| compound | symmetry | system | functional | remark | result |
|---|---|---|---|---|---|
| tetragonal Ca$_{2}$MnPd$_{7}$P$_{3}$ | I-4m2, tetragonal | - | PBEsol | - | D(E) averaged from about 0.4 eV below to about 0.4 eV above E$_{F}$ 0.422 states/eV per atom; spin polarization near E$_{F}$ 7.76 %; maximum local spin moment 4.127 μB |
| Cu2HgSiSeTe3 | Cm | - | PET-OMat-S (machine-learned potential) | - | frequency of the lowest Γ-point optical mode (negative values denote imaginary frequencies) 31.02 cm-1 |
| monoclinic Cd$_{2}$Zn$_{3}$SSe$_{4}$ | C2, monoclinic | $\mathrm{Mg_{Zn}}$ defect (next to 1 S and 3 Se), 1-in-9 replacement | HSE06 | - | substitutional energy -1.10 eV |
| (100)-oriented tetragonal YTaAl surface | P4/nmm, tetragonal | film thickness 10.1 Å | HSE06 | - | D(E) averaged from about 0.2 eV below to about 0.2 eV above E$_{F}$ 0.757 states/eV per atom |
| (001)-oriented monoclinic BaH$_{4}$O$_{2}$Br$_{2}$ surface | C2/c, monoclinic | film thickness 11.4 Å | r2SCAN+D3(BJ)-ATM | - | ionization potential 6.75 eV |
| monoclinic In$_{2}$GaP$_{2}$As | Cm, monoclinic | neutral $\mathrm{As_{In}}$ defect (next to 1 As and 3 P), 36-atom cell, μ$_{i}$ = μ$_{i}$(pure element) | r2SCAN | - | formation energy E$_{f}$ 2.30 eV |
| cubic Ba$_{2}$UCoO$_{6}$ | Fm-3m, cubic | - | OFR2 | doubtful | mean atomic volume 13.5 Å^3/atom |
| Au2Sb | P63/mmc | (11-20) surface, 6.2 Å film | MS-PBEl | - | D(E) averaged from about 0.2 eV below to about 0.2 eV above E$_{F}$ 0.551 states/eV per atom |
| LuScMn4C4 | F222 | - | PBEsol+DMFT | - | maximum dynamically screened moment of a d shell in the paramagnetic state 0.367 μB; largest instantaneous d-electron local moment 1.894 μB; ratio of the quasiparticle effective mass to the band mass 1.400 |
| monoclinic In$_{5}$P$_{2}$As$_{2}$Sb | Cm, monoclinic | - | HISS | - | calculated band gap E$_{g}$ 0.75 eV |
| monoclinic CuNi$_{3}$Sn$_{2}$Sb | Cm, monoclinic | neutral $\mathrm{v_{Cu}}$ defect, calculated in a cell of 35 atoms | PBEsol | - | D(E) averaged from about 0.4 eV below to about 0.4 eV above E$_{F}$ 0.483 states/eV per atom |
| (100)-oriented tetragonal TaRuCo$_{2}$ surface | I4/mmm, tetragonal | film thickness 3.7 Å | r2SCAN | - | net magnetization 0.68 μ_B/atom |
| TaTi2C3 | P-3m1 | B substituting for C (next to 3 Ta and 3 Ti), 1 in 12 | HSE06 | - | D(E) averaged from about 0.4 eV below to about 0.4 eV above E$_{F}$ 0.183 states/eV per atom |
| tetragonal BaSrMn$_{2}$O$_{5}$ | P4/mmm, tetragonal | - | r2SCAN | not the ground state | length of lattice vector a 3.911 angstrom; c 7.798 angstrom |
| Ca2AuGe2 | C2/m | Ti substituting for Ca (11-fold site), 1 in 12 | PBEsol | - | D(E) averaged from about 0.4 eV below to about 0.4 eV above E$_{F}$ 0.342 states/eV per atom |
| orthorhombic NaLaC2O6 | Pmc2_1 | Ge_C (site 1 of 2), 1 in 8 | r2SCAN | - | length of lattice vector a 5.308 angstrom; b 6.495 angstrom; c 7.153 angstrom; avg. dopant–NN distance (3 neighbors) 1.719 angstrom; ΔV$_{atom}$/V$_{atom}$ 3.034 % |